DFT results

* Mn₂YO₄ [C2/c], Fe substituting for Mn (site 1 of 2), doped with 25% iron: GGA-PBE (remark: not the ground state) unit-cell parameter a 8.903 Å, cell length b 8.651 Å, c-axis lattice parameter 6.319 Å, average distance from the dopant site to its 4 nearest neighbors 2.012 Å, relative change in volume per atom -1.305 %
* Pt3NiSi4 [P21/m], (010) surface, 7.1 Å film: GGA-PBEsol calculated VBM–CBM gap 0.00 eV
* Al₅In₂AsSb₆ [P1], Ga substituting for Al (site 4 of 5), 1/10 substitution: GGA-PBE (remark: doubtful: it includes the strain energy of another functional's geometry) energy of substitution 0.05 eV
* NaGeNO [Pca2₁], (100) slab, 14.0 Å thin film: GGA-PBEsol calculated VBM–CBM gap 2.35 eV
* NbTa₂C₃ [Immm], (001) slab, 19.0 Å thin film: GGA-PBE surface energy 3.29 J m-2
* BN [P6̄m2], isolated sheet, 3 ML: DFT-LDA E_vac − E_VBM 6.04 eV
* NiRu, (100)-oriented slab, approximately 8 Å thick, {111} in cubic notation, with rhodium replacing the outermost nickel: GGA-PBEsol density of states N(E) averaged over approximately EF ± 0.2 eV 1.429 states/eV per atom
* Al₂NiCo [P4/mmm], (110) slab, 7.9 Å thin film: r²SCAN surface energy 2.03 J m-2
* low-temperature Al₁₁Mn₄, Co substituting for Mn (site 1 of 2), 1/8 substitution: BLYP net μ_spin per cell 0.000 μB, maximum site-projected spin moment 0.011 μB
* SbAs₄ [C2/m], neutral antisite As on the Sb sublattice, 30-atom simulation cell, Sb-rich chemical potentials: MACE-MPA-0 (machine-learned potential) (remark: doubtful: it relaxed to a cell whose proportions differ from the given one's by over 8%) E_form -0.04 eV
* Na₂SO₄ [Cmcm]: GGA-PBE electron band mass 0.53 mₑ
* TaTiSi₄ [C2], Mo substituting for Ti, 1/5 substitution: GGA-PBEsol energy of substitution 1.42 eV
* Re2C [P63/mmc], (10-10) surface, 5.0 Å film: GGA-PBEsol (remark: doubtful: it includes the strain energy of another functional's geometry) surface energy 3.67 J m-2
* Pb₃SnS₂Se₂, isolated sheet: GGA-PBEsol mean NN distance 2.703 Å, height difference Δz between the highest and lowest atoms 2.787 Å, unit-cell parameter a 8.470 Å, cell length b 8.544 Å, average distance d_avg from Sn to the 3 nearest atoms 2.702 Å, average distance d_avg from Pb to the 3 nearest atoms 2.881 Å
* CrCl3 [P3212], neutral Cl vacancy (site 2 of 3), 24-atom cell, Cl-rich: DFT-LDA (remark: doubtful: it includes the strain energy of another functional's geometry) E_form 2.99 eV
* ZrTiVN3 [P3m1], (11-20) surface, 4.6 Å film: r²SCAN surface energy 2.67 J m-2
* InTe [I4/mcm], +1% biaxial strain in the (001) plane: PW91 calculated highest occupied to lowest unoccupied eigenvalue gap 0.000 eV
* BiBr3, sheet: HSE06@PBE E_vac − E_VBM 7.77 eV
* SnSb₂Te₄ [R3̄m], isolated sheet, 1L: DFT-LDA E_vac − E_VBM 5.18 eV
* SnGe5 [P3m1], neutral H interstitial, 24-atom cell, Ge-rich: GGA-PBEsol (remark: doubtful: it includes the strain energy of another functional's geometry) E_form 1.03 eV
* ordered AlP₀.₆As₀.₄ [Imm2]: PET-OMat-S (machine-learned potential) average volume per atom 21.9 Å^3/atom
* GaInNAs [P3m1], (112̄0) slab, 3.8 Å thin film: PET-MAD-S 1.6 (machine-learned potential) surface energy 0.49 J m-2
* wurtzite ZnS [P63mc], (11-20) surface, 3.8 Å film: GGA-PBE EA 3.21 eV; vs expt.: ZnS (phase not stated): electron affinity = 3.9 eV (300 K)
* ordered Si₀.₅Sn₀.₃₇₅Ge₀.₁₂₅ [P4̄3m]: r²SCAN average volume per atom 25.7 Å^3/atom